We ran a dielectric-dependent hybrid + spin-orbit coupling on PbTiO3/KNbO3 on SrTiO3(001) (remark: this method failed a lab check: barrier for electrons) and found that its electron barrier from the first layer into the second is -0.537 eV.
We ran r2SCAN+rVV10 on Sb (0001) deposited on MgF2 (101) (rutile type) (remark: this method failed a lab check: a work of adhesion's change between two substrates) and found that its work of separation is 0.20 J/m², its work of adhesion (at most twice the metal's surface energy) is 0.20 J/m² and its contact angle is 110 degrees.